r2SCAN+U with the gap of HSE06, with independent particles gives Cu₃InO₆ (Cmmm) a film extinction coefficient at 193 nm of 0.79 and a film n at 193 nm of 1.21.

r2SCAN+U with the gap of HSE06, with independent particles predicts that wolframite-type manganese(II) molybdate has a film extinction coefficient at 193 nm of 1.21 and a film n at 193 nm of 1.97.

r2SCAN, with independent particles predicts that FeMgP (P4/nmm) has a film extinction coefficient at 193 nm of 2.24, a film n at 193 nm of 1.93 and a thickness needed to block 193 nm light to OD 3 of 47 nm.

r2SCAN with the gap of HSE06, with independent particles predicts that Ba₂O₆SrTe (R-3) has a film extinction coefficient at 193 nm of 0.16 and a film n at 193 nm of 2.40.

r2SCAN, with independent particles gives Co₂InY (Pmma) a film extinction coefficient at 193 nm of 1.84, a film n at 193 nm of 1.24 and a thickness needed to block 193 nm light to OD 3 of 60 nm.

r2SCAN+rVV10, with independent particles predicts that BiIn₂Sb (I-42d) has a film extinction coefficient at 193 nm of 1.97 and a film n at 193 nm of 0.74.

r2SCAN, with independent particles gives CsHgTl (Pnma) a film extinction coefficient at 193 nm of 0.99, a film n at 193 nm of 0.84 and a thickness needed to block 193 nm light to OD 3 of 114 nm.

r2SCAN with the gap of HSE06, with independent particles predicts that Ba₃N₂O₁₂Si₆ (P-3) has a film extinction coefficient at 193 nm of 0.00 and a film n at 193 nm of 1.91.

r2SCAN, with independent particles gives Al₂Ru (I4/mmm) a film extinction coefficient at 193 nm of 2.55, a film n at 193 nm of 2.31 and a thickness needed to block 193 nm light to OD 3 of 40 nm.

r2SCAN, with independent particles gives Ga₂InIr₂ (P4/nmm) a film extinction coefficient at 193 nm of 2.12, a film n at 193 nm of 1.64 and a thickness needed to block 193 nm light to OD 3 of 51 nm.

r2SCAN with the gap of HSE06, with independent particles predicts that Mg₃NiO₄ (R-3m) has a film extinction coefficient at 193 nm of 0.04 and a film n at 193 nm of 1.95.

r2SCAN+rVV10 with the gap of HSE06, with independent particles gives IrSbSe₄ (C2/m) a film extinction coefficient at 193 nm of 2.22 and a film n at 193 nm of 1.77.